Computed values

amorphous InGaO_x (In/Ga = 1/1), O atom (neighbours Ga at 1.84 Å (which has 4 O), In at 2.03 Å (5 O), In at 2.21 Å (6 O)), lower-energy rearrangement of defect-free quenched sample 2, with a broadening of 1 eV, photon energies calibrated to the peak measured for ZnO
functional: r²SCAN with a full core hole
remark: such values missed their lab check; a learned potential made the glass
O K-edge absorption onset at a cross section of 0.25 Mb: 531.79 eV
normalized first moment of the O K-edge XAS spectrum over 528–548 eV: 538.29 eV
O K-edge NEXAFS peak position (1st of 2): 535.4 eV
O K-edge XAS peak position (peak 2 of 2): 544.8 eV

amorphous In-Ga-Zn-O (In:Ga:Zn = 10:1:1), O atom (neighbours Zn at 1.92 Å (which has 4 O), In at 2.07 Å (6 O), In at 2.11 Å (6 O)), pristine structure from quench run 3, 1 eV line broadening, absolute energy scale set by the measured peak of ZnO
functional: LAK with a full core hole on r²SCAN geometries
remark: such values missed their lab check; a learned potential made the glass
O K-edge absorption onset at a cross section of 0.25 Mb: 530.86 eV
normalized first moment of the O K-edge XAS spectrum over 528–548 eV: 538.44 eV
O K-edge NEXAFS peak position (1st of 3): 532.8 eV
O K-edge XAS peak position (peak 2 of 3): 535.7 eV
photon energy at the 3rd of 3 O K-edge absorption maxima: 538.2 eV

amorphous In-Ga-Zn oxide (In:Ga:Zn = 4:2:3), O atom (of a hydroxyl; neighbours In at 2.08 Å (which has 6 O), In at 2.20 Å (5 O); H at 0.971 Å; 0.97 Å from the defect) at interstitial H (charge +1; as a hydroxyl; nearest metals Ga at 2.4 Å, Zn at 2.5 Å, In at 2.5 Å, Zn at 2.7 Å and In at 2.7 Å), 1 eV broadening, energy scale calibrated to ZnO's measured peak
functional: LAK with a full core hole on r²SCAN geometries
remark: such values missed their lab check; a learned potential made the glass
O K-edge absorption onset at a cross section of 0.25 Mb: 533.20 eV
normalized first moment of the O K-edge XAS spectrum over 528–548 eV: 539.29 eV
O K-edge NEXAFS peak position (1st of 2): 535.1 eV
O K-edge XAS peak position (peak 2 of 2): 538.0 eV

amorphous In-Ga-Zn-O (In:Ga:Zn = 3:1:1), O atom (neighbours In at 2.07 Å (which has 5 O), In at 2.07 Å (5 O), In at 2.08 Å (6 O)), pristine structure from quench run 2, 1 eV line broadening, absolute energy scale set by the measured peak of ZnO
functional: r²SCAN with half a core hole
remark: such values missed their lab check; a learned potential made the glass
O K-edge absorption onset at a cross section of 0.25 Mb: 531.10 eV
normalized first moment of the O K-edge XAS spectrum over 528–548 eV: 538.43 eV
O K-edge NEXAFS peak position (1st of 2): 533.6 eV
O K-edge XAS peak position (peak 2 of 2): 540.2 eV

amorphous InGaZnO4 (cooled at 270 K/ps), O atom (neighbours Ga at 1.78 Å (which has 3 O), Ga at 1.90 Å (4 O), In at 2.26 Å (5 O); 2.83 Å from the defect) at an O vacancy (charge +2; the missing O was bonded to 1 In, 1 Ga and 2 Zn; nearest metals In at 2.2 Å, Ga at 2.4 Å, Zn at 2.4 Å, Zn at 2.5 Å and In at 3.6 Å), 1 eV broadening, energy scale calibrated to ZnO's measured peak
functional: r²SCAN with a full core hole
remark: such values missed their lab check; a learned potential made the glass
O K-edge absorption onset at a cross section of 0.25 Mb: 531.32 eV
normalized first moment of the O K-edge XAS spectrum over 528–548 eV: 538.34 eV
O K-edge NEXAFS peak position (1st of 4): 531.8 eV
O K-edge XAS peak position (peak 2 of 4): 533.4 eV
photon energy at the 3rd of 4 O K-edge absorption maxima: 537.1 eV
energy of the 4th of 4 peaks in the oxygen K-edge X-ray absorption spectrum: 540.4 eV

amorphous In-Ga-Zn-O (In:Ga:Zn = 2:1:1), O atom (neighbours Ga at 1.84 Å (which has 4 O), In at 2.10 Å (5 O), In at 2.17 Å (5 O)), pristine structure from quench run 1, 1 eV line broadening, absolute energy scale set by the measured peak of ZnO
functional: r²SCAN with half a core hole
remark: such values missed their lab check; a learned potential made the glass
O K-edge absorption onset at a cross section of 0.25 Mb: 531.89 eV
normalized first moment of the O K-edge XAS spectrum over 528–548 eV: 538.62 eV
O K-edge NEXAFS peak position (1st of 2): 534.1 eV
O K-edge XAS peak position (peak 2 of 2): 539.7 eV

amorphous In-Ga-Zn-O (In:Ga:Zn = 1:1:4), O atom (neighbours Zn at 1.90 Å (which has 3 O), Ga at 1.93 Å (5 O), In at 2.16 Å (4 O); 2.15 Å from the defect) at an O vacancy (charge +2; the missing O was bonded to 1 In and 3 Zn; nearest metals In at 1.6 Å, Zn at 2.5 Å, Zn at 2.5 Å, Zn at 2.7 Å and Ga at 3.0 Å), convolved with a 1 eV broadening function, energies calibrated on the observed peak of ZnO
functional: r²SCAN with half a core hole
remark: such values missed their lab check; a learned potential made the glass
O K-edge absorption onset at a cross section of 0.25 Mb: 531.18 eV
normalized first moment of the O K-edge XAS spectrum over 528–548 eV: 538.71 eV
O K-edge NEXAFS peak position (1st of 5): 533.3 eV
O K-edge XAS peak position (peak 2 of 5): 535.8 eV
photon energy at the 3rd of 5 O K-edge absorption maxima: 538.4 eV
energy of the 4th of 5 peaks in the oxygen K-edge X-ray absorption spectrum: 541.1 eV

amorphous In-Ga-Zn-O (In:Ga:Zn = 1:3:6), random O atom, in the absence of defects
functional: r²SCAN with half a core hole
remark: such values missed their lab check; a learned potential made the glass
site-averaged O K-edge XANES onset energy (32 sites, 0.25 Mb cross-section criterion, 1 eV broadening, energy scale aligned with the measured ZnO peak): 532.26 eV
O K-edge XANES onset energy (minimum across 32 sites, 0.25 Mb cross-section criterion, 1 eV broadening, energy scale aligned with the measured ZnO peak): 531.31 eV
highest site-resolved O K-edge NEXAFS onset (32 sites, threshold of 0.25 Mb, spectra broadened by 1 eV and calibrated to the experimental peak of ZnO): 533.34 eV
1σ scatter of the O K-edge XAS onset over 32 sites: 0.50 eV
⟨E_onset⟩ of O K-edge XAS over the 4 sites bound to 2 Ga and 1 Zn (σ = 0.25 Mb, 1 eV smearing, energy scale set by the measured ZnO peak): 532.54 eV
⟨E_onset⟩ of O K-edge XAS over the 3 sites bound to 1 Ga and 2 Zn (σ = 0.25 Mb, 1 eV smearing, energy scale set by the measured ZnO peak): 532.26 eV

amorphous In2O3 (a-In2O3), O atom (neighbours In at 2.07 Å (which has 5 O), In at 2.08 Å (6 O), In at 2.09 Å (5 O)), pristine structure from quench run 2, 1 eV line broadening, absolute energy scale set by the measured peak of ZnO
functional: r²SCAN with half a core hole
remark: such values missed their lab check; a learned potential made the glass
O K-edge absorption onset at a cross section of 0.25 Mb: 531.29 eV
normalized first moment of the O K-edge XAS spectrum over 528–548 eV: 538.62 eV
O K-edge NEXAFS peak position (1st of 2): 533.0 eV
O K-edge XAS peak position (peak 2 of 2): 538.7 eV

amorphous In-Ga-Zn-O (In:Ga:Zn = 5:1:3), O atom (neighbours Ga at 1.80 Å (which has 4 O), In at 2.15 Å (6 O), In at 2.19 Å (6 O)), pristine structure from quench run 1, 1 eV line broadening, absolute energy scale set by the measured peak of ZnO
functional: r²SCAN with half a core hole
remark: such values missed their lab check; a learned potential made the glass
O K-edge absorption onset at a cross section of 0.25 Mb: 532.16 eV
normalized first moment of the O K-edge XAS spectrum over 528–548 eV: 538.39 eV
O K-edge NEXAFS peak position (1st of 2): 534.4 eV
O K-edge XAS peak position (peak 2 of 2): 539.0 eV

amorphous In-Zn oxide (In:Zn = 1:3), O atom (neighbours Zn at 1.92 Å (which has 4 O), In at 2.23 Å (6 O), In at 2.24 Å (5 O), In at 2.38 Å (6 O)), defect-free, quenched sample 2, 1 eV broadening, energy scale calibrated to ZnO's measured peak
functional: LAK with a full core hole on r²SCAN geometries
remark: such values missed their lab check; a learned potential made the glass
O K-edge absorption onset at a cross section of 0.25 Mb: 531.56 eV
normalized first moment of the O K-edge XAS spectrum over 528–548 eV: 538.03 eV
O K-edge NEXAFS peak position (1st of 2): 533.2 eV
O K-edge XAS peak position (peak 2 of 2): 538.0 eV

amorphous Ga2O3 (a-Ga2O3), O atom (neighbours Ga at 1.85 Å (which has 4 O), Ga at 1.87 Å (5 O), Ga at 1.90 Å (5 O)), pristine structure from quench run 4, 1 eV line broadening, absolute energy scale set by the measured peak of ZnO
functional: r²SCAN with half a core hole
remark: such values missed their lab check; a learned potential made the glass
O K-edge absorption onset at a cross section of 0.25 Mb: 533.00 eV
normalized first moment of the O K-edge XAS spectrum over 528–548 eV: 539.81 eV
O K-edge NEXAFS peak position (1st of 2): 535.1 eV
O K-edge XAS peak position (peak 2 of 2): 539.6 eV

amorphous In-Ga-Zn-O (In:Ga:Zn = 1:3:2), O atom (neighbours Ga at 1.84 Å (which has 4 O), Ga at 1.85 Å (4 O), Zn at 1.97 Å (4 O)), pristine structure from quench run 2, 1 eV line broadening, absolute energy scale set by the measured peak of ZnO
functional: LAK with a full core hole on r²SCAN geometries
remark: such values missed their lab check; a learned potential made the glass
O K-edge absorption onset at a cross section of 0.25 Mb: 532.80 eV
normalized first moment of the O K-edge XAS spectrum over 528–548 eV: 538.29 eV
O K-edge NEXAFS peak position (1st of 2): 535.7 eV
O K-edge XAS peak position (peak 2 of 2): 538.2 eV

amorphous In-Ga-Zn-O (In:Ga:Zn = 1:1:2), O atom (neighbours Ga at 1.86 Å (which has 4 O), Zn at 1.97 Å (4 O), In at 2.04 Å (5 O); 3.13 Å from the defect) at an O vacancy (charge 0; the missing O was bonded to 1 In and 2 Ga; nearest metals Ga at 1.5 Å, Ga at 1.6 Å, In at 2.3 Å, Zn at 3.1 Å and Ga at 3.4 Å), convolved with a 1 eV broadening function, energies calibrated on the observed peak of ZnO
functional: LAK with a full core hole on r²SCAN geometries
remark: such values missed their lab check; a learned potential made the glass
O K-edge absorption onset at a cross section of 0.25 Mb: 531.47 eV
normalized first moment of the O K-edge XAS spectrum over 528–548 eV: 538.39 eV
O K-edge NEXAFS peak position (1st of 2): 535.7 eV
O K-edge XAS peak position (peak 2 of 2): 542.5 eV

amorphous In-Ga-Zn-O (In:Ga:Zn = 2:1:2), O atom (neighbours Zn at 1.96 Å (which has 4 O), In at 2.15 Å (5 O), In at 2.16 Å (6 O), In at 2.25 Å (6 O)), pristine structure from quench run 4, 1 eV line broadening, absolute energy scale set by the measured peak of ZnO
functional: r²SCAN with a full core hole
remark: such values missed their lab check; a learned potential made the glass
O K-edge absorption onset at a cross section of 0.25 Mb: 531.66 eV
normalized first moment of the O K-edge XAS spectrum over 528–548 eV: 538.37 eV
O K-edge NEXAFS peak position (1st of 2): 534.0 eV
O K-edge XAS peak position (peak 2 of 2): 538.3 eV

amorphous In-Ga-Zn-O (In:Ga:Zn = 5:1:6), O atom (neighbours Zn at 2.05 Å (which has 4 O), In at 2.08 Å (5 O), In at 2.17 Å (6 O), In at 2.18 Å (6 O)), pristine structure from quench run 1, 1 eV line broadening, absolute energy scale set by the measured peak of ZnO
functional: r²SCAN with a full core hole
remark: such values missed their lab check; a learned potential made the glass
O K-edge absorption onset at a cross section of 0.25 Mb: 531.66 eV
normalized first moment of the O K-edge XAS spectrum over 528–548 eV: 538.31 eV
O K-edge NEXAFS peak position (1st of 2): 534.2 eV
O K-edge XAS peak position (peak 2 of 2): 537.4 eV

amorphous In-Ga-Zn-O (In:Ga:Zn = 1:2:1), O atom (neighbours Ga at 1.83 Å (which has 4 O), In at 2.10 Å (6 O), In at 2.14 Å (5 O)), pristine structure from quench run 4, 1 eV line broadening, absolute energy scale set by the measured peak of ZnO
functional: r²SCAN with half a core hole
remark: such values missed their lab check; a learned potential made the glass
O K-edge absorption onset at a cross section of 0.25 Mb: 531.80 eV
normalized first moment of the O K-edge XAS spectrum over 528–548 eV: 538.88 eV
O K-edge NEXAFS peak position (1st of 3): 534.8 eV
O K-edge XAS peak position (peak 2 of 3): 539.1 eV
photon energy at the 3rd of 3 O K-edge absorption maxima: 545.9 eV

amorphous In-Ga-Zn oxide (In:Ga:Zn = 2:2:1), O atom (neighbours Ga at 1.87 Å (which has 4 O), Ga at 1.88 Å (4 O), Zn at 2.10 Å (5 O)), defect-free, quenched sample 2, 1 eV broadening, energy scale calibrated to ZnO's measured peak
functional: LAK with a full core hole on r²SCAN geometries
remark: such values missed their lab check; a learned potential made the glass
O K-edge absorption onset at a cross section of 0.25 Mb: 532.21 eV
normalized first moment of the O K-edge XAS spectrum over 528–548 eV: 538.55 eV
O K-edge NEXAFS peak position (1st of 2): 534.4 eV
O K-edge XAS peak position (peak 2 of 2): 538.4 eV

amorphous InZnO_x (In/Zn = 1/1), O atom (neighbours Zn at 1.94 Å (which has 4 O), Zn at 2.06 Å (4 O), Zn at 2.16 Å (5 O), Zn at 2.19 Å (5 O), In at 2.36 Å (6 O)), pristine structure from quench run 3, 1 eV line broadening, absolute energy scale set by the measured peak of ZnO
functional: LAK with a full core hole on r²SCAN geometries
remark: such values missed their lab check; a learned potential made the glass
O K-edge absorption onset at a cross section of 0.25 Mb: 531.71 eV
normalized first moment of the O K-edge XAS spectrum over 528–548 eV: 538.34 eV
O K-edge NEXAFS peak position (1st of 4): 533.7 eV
O K-edge XAS peak position (peak 2 of 4): 539.7 eV
photon energy at the 3rd of 4 O K-edge absorption maxima: 544.6 eV
energy of the 4th of 4 peaks in the oxygen K-edge X-ray absorption spectrum: 546.4 eV

amorphous InGaO_x (In/Ga = 3/1), O atom (neighbours In at 2.06 Å (which has 5 O), In at 2.16 Å (6 O), In at 2.19 Å (6 O), In at 2.32 Å (6 O)), pristine structure from quench run 2, 1 eV line broadening, absolute energy scale set by the measured peak of ZnO
functional: r²SCAN with half a core hole
remark: such values missed their lab check; a learned potential made the glass
O K-edge absorption onset at a cross section of 0.25 Mb: 531.39 eV
normalized first moment of the O K-edge XAS spectrum over 528–548 eV: 538.65 eV
O K-edge NEXAFS peak position (1st of 3): 533.6 eV
O K-edge XAS peak position (peak 2 of 3): 537.8 eV
photon energy at the 3rd of 3 O K-edge absorption maxima: 540.3 eV

amorphous In-Ga-Zn-O (In:Ga:Zn = 4:1:1), O atom (neighbours Zn at 2.05 Å (which has 6 O), In at 2.11 Å (5 O), In at 2.15 Å (5 O), In at 2.25 Å (6 O)), pristine structure from quench run 1, 1 eV line broadening, absolute energy scale set by the measured peak of ZnO
functional: r²SCAN with a full core hole
remark: such values missed their lab check; a learned potential made the glass
O K-edge absorption onset at a cross section of 0.25 Mb: 531.90 eV
normalized first moment of the O K-edge XAS spectrum over 528–548 eV: 538.36 eV
O K-edge NEXAFS peak position (1st of 2): 534.0 eV
O K-edge XAS peak position (peak 2 of 2): 536.9 eV

amorphous In-Ga-Zn-O (In:Ga:Zn = 3:1:2), O atom (neighbours Zn at 1.98 Å (which has 4 O), In at 2.13 Å (6 O), In at 2.19 Å (6 O), In at 2.23 Å (5 O)), pristine structure from quench run 2, 1 eV line broadening, absolute energy scale set by the measured peak of ZnO
functional: r²SCAN with half a core hole
remark: such values missed their lab check; a learned potential made the glass
O K-edge absorption onset at a cross section of 0.25 Mb: 531.99 eV
normalized first moment of the O K-edge XAS spectrum over 528–548 eV: 538.50 eV
energy position E_max of the only O K-edge XAS maximum: 539.2 eV